DFT results

compound, functional, calculated DD-RSH-CAM minimum direct gap minus fundamental gap [eV]
β-V2O5, DD-RSH-CAM, 0.33